Q: What does MACE-MPA-0 (machine-learned potential) give for In2GaAs3 [P3m1]?
A: The c44 is 19.78 GPa, the Voigt-Reuss-Hill Poisson ratio ν_VRH is 0.315, the theoretical Vickers hardness (Hv, empirical model) is 3.342 GPa, the longitudinal sound speed in the polycrystalline material is 3.968 km s⁻¹, the polycrystalline transverse sound velocity is 2.061 km s⁻¹ and the Debye temperature from elastic wave velocities is 226.6 K.

Q: What does PET-MAD-S 1.6 (machine-learned potential) give for Cu2FCl [P4/mmm] (remark: without LO-TO splitting)?
A: The highest Γ-point phonon frequency is 315 cm⁻¹.

Q: What does DFT (r2SCAN) give for RbBiO2 [C2/c]?
A: The calculated energy band gap is 2.48 eV.

Task: estimate the PET-OMat-S (machine-learned potential) result for Ta2NbCN2 [Imm2] (remark: without LO-TO splitting).
Answer: highest Γ-point phonon frequency 710 cm⁻¹

Task: estimate the DFT (PBEsol) result for MnPdF4 [Cmmm] (on the lattice of MnNiF4).
Answer: largest single-site spin moment (m_max) 4.101 μ_B

Task: estimate the DFT (r2SCAN) result for NaCuS [P4/nmm] (+2% equibiaxial strain in (001)).
Answer: electron effective mass m* 0.17 m_e

Task: estimate the DFT (PBEsol) result for Zr3Sn [Fm-3m] (under uniaxial strain of +4.5% in the [111] direction) (remark: without LO-TO splitting).
Answer: highest Γ-point phonon frequency 189 cm⁻¹

Q: What does PET-OMat-S (machine-learned potential) give for Cu3Bi [Fm-3m] (remark: without LO-TO splitting)?
A: The highest Γ-point phonon frequency is 126 cm⁻¹.

Q: What does DFT (LDA) give for MgCu2O4 [I41/a]?
A: The calculated energy band gap is 0.64 eV.

Task: estimate the DFT (PBE) result for Ti2IrNiSi2 [P21/m] (under uniaxial strain of -0.75% in the [001] direction).
Answer: lattice constant a 6.241 Å, b-axis length 3.770 Å, cell parameter along the c axis 7.109 Å, theoretical density 7.999 g/cm^3, mean nearest-neighbor separation 2.430 Å and shortest bond length from Si to its first coordination sphere 2.303 Å

Q: What does DFT (PBEsol) give for Zr3Mn8Si [P3m1] (under uniaxial strain of -1.2% in the [0001] direction)?
A: The cell volume per atom is 13.0 A^3/atom.

Task: estimate the DFT (PBEsol) result for InGa3AlAs5 [C2] (ordered, space group C2, 50% unlike pairs).
Answer: theoretical density 5.066 g/cm^3, mean nearest-neighbor separation 2.476 Å, lattice constant a 5.756 Å, b-axis length 28.71 Å, cell parameter along the c axis 5.756 Å and lattice angle β of the conventional cell 90.02 °

Task: estimate the PBE+U result for BiMn2SbO6 [R3].
Answer: magnetization M 0.80 μ_B/atom

Task: estimate the DFT (PBEsol) result for Mg4TlSb [R-3m].
Answer: cell volume per atom 25.8 A^3/atom

Q: What does DFT (r2SCAN) give for InGaAsSb [Cm]?
A: The cell volume per atom is 28.7 A^3/atom.

Task: estimate the DFT (PBEsol) result for Ru3Ir [P-6m2] (remark: doubtful).
Answer: out-of-plane (c-axis) ρλ product 5.724 10⁻¹⁶ Ω m²